DFT results

1. Cs2CoP4O12 (P21/c): r2SCAN+U shortest P–O bond length 1.48 Å, shortest Co–O bond length 2.08 Å, shortest Cs–O bond length 3.07 Å
2. Ru2ZrGe (Fm-3m): r2SCAN meta-GGA shortest Ru–Ge bond length 2.70 Å, shortest Ru–Zr bond length 2.70 Å
3. Co2Rh2Ir3 (C2/m): r2SCAN meta-GGA smallest iridium–iridium separation d_min 2.60 Å, shortest Co–Ir bond length 2.62 Å, shortest Co–Rh bond length 2.62 Å
4. CsCeTe2 (P63/mmc): r2SCAN+rVV10 shortest Ce–Te bond length 3.22 Å, shortest Cs–Te bond length 3.81 Å
5. TlCaBiF6 (P-31c): r2SCAN meta-GGA shortest Ca–F bond length 2.27 Å, shortest Bi–F bond length 2.28 Å, shortest Tl–F bond length 2.81 Å
6. C12H16Cl4N2O6Pt (P-1): r2SCAN+rVV10 shortest Pt–Cl bond length 2.31 Å
7. KIn5S8 (C2/m): r2SCAN meta-GGA shortest In–S bond length 2.44 Å, shortest K–S bond length 3.30 Å
8. Fr2P3 (Fmmm): r2SCAN+rVV10 smallest phosphorus–phosphorus separation d_min 2.15 Å, shortest Fr–P bond length 3.65 Å
9. Mg2Au5Ga (Pbam): r2SCAN meta-GGA shortest Au–Ga bond length 2.68 Å, shortest Mg–Au bond length 2.82 Å
10. C5H3AgN6 (P21/c): r2SCAN+rVV10 shortest C–H bond length 1.08 Å, shortest C–N bond length 1.33 Å, smallest nitrogen–nitrogen separation d_min 1.33 Å, shortest Ag–N bond length 2.23 Å
11. ScTiRuRh (P4mm): r2SCAN meta-GGA shortest Ti–Ru bond length 2.63 Å, shortest Ti–Rh bond length 2.70 Å, shortest Sc–Rh bond length 2.77 Å
12. LiPb2US5 (Cmc21): r2SCAN+rVV10 shortest Li–S bond length 2.37 Å, shortest U–S bond length 2.57 Å, shortest Pb–S bond length 2.77 Å
13. ScHfSnC (P-6m2): r2SCAN meta-GGA shortest Hf–C bond length 2.25 Å, shortest Sc–C bond length 2.32 Å, shortest Hf–Sn bond length 3.08 Å, shortest Sc–Sn bond length 3.13 Å
14. Ce2USe5 (Pnma): r2SCAN+rVV10 shortest U–Se bond length 2.79 Å, shortest Ce–Se bond length 3.03 Å
15. K2NbH6 (P-62m): r2SCAN meta-GGA shortest Nb–H bond length 1.86 Å, shortest K–H bond length 2.65 Å
16. Nb2In (I4/mmm): r2SCAN meta-GGA smallest niobium–niobium separation d_min 2.80 Å, shortest Nb–In bond length 3.01 Å
17. HfPdGa (P-62c): r2SCAN meta-GGA shortest Pd–Ga bond length 2.59 Å, shortest Hf–Pd bond length 2.77 Å
18. C38H36 (P-1): r2SCAN+rVV10 shortest C–H bond length 1.08 Å, smallest carbon–carbon separation d_min 1.25 Å
19. CsNpTiS4 (P-1): r2SCAN+rVV10 shortest Ti–S bond length 2.24 Å, shortest Np–S bond length 2.84 Å, shortest Cs–S bond length 3.39 Å
20. CuMgRhO4 (Imma): r2SCAN+U shortest Cu–O bond length 1.96 Å, shortest Mg–O bond length 1.97 Å, shortest Rh–O bond length 1.99 Å
21. Mg2TiRh5B2 (P4/mbm): r2SCAN meta-GGA shortest Rh–B bond length 2.16 Å, shortest Ti–Rh bond length 2.59 Å, shortest Mg–B bond length 2.66 Å
22. Pd7GeAs2 (I4/mmm): r2SCAN meta-GGA shortest Pd–As bond length 2.50 Å, shortest Pd–Ge bond length 2.78 Å, smallest palladium–palladium separation d_min 2.78 Å
23. TlLaTeSe (R3m): r2SCAN+rVV10 shortest La–Se bond length 3.01 Å, shortest La–Te bond length 3.24 Å, shortest Tl–Te bond length 3.39 Å
24. Sc2S3 (Pnma): r2SCAN meta-GGA shortest Sc–S bond length 2.49 Å